Simulation summary

1. Ba2CuMoO6 (space group #139): r2SCAN+U volume 13 Å³ per atom
2. SiC: 4H-SiC with 2 O and 1 H added, structure f9aa19: r2SCAN energy from the start -4.54 eV
3. Hg5Ga2Te8 (space group #115): PBE formation energy -0.2 eV per atom
4. Tl2SiSe3 (space group #2): r2SCAN electronic permittivity by r2SCAN 7.51